Computed values

orthorhombic BaPtCd2 (Cmcm, orthorhombic), r2SCAN-relaxed structure, a < c < b by DFT-HSE06 -> average Fermi velocity 6.87 ×10⁵ m/s
antifluorite diiridium phosphide, r2SCAN lattice parameters and atomic positions by DFT-r2SCAN (remark: the lattice has imaginary phonons at 295 K in one or more functionals) -> average Fermi velocity 11.8 ×10⁵ m/s
Sc3RhC4 (C2/m), r2SCAN structure, axes c < a < b by DFT-r2SCAN -> average Fermi velocity 3.50 ×10⁵ m/s
tetragonal YB2C2 (P4/mbm, tetragonal), r2SCAN lattice parameters and atomic positions by r2SCAN + spin-orbit coupling -> average Fermi velocity 8.23 ×10⁵ m/s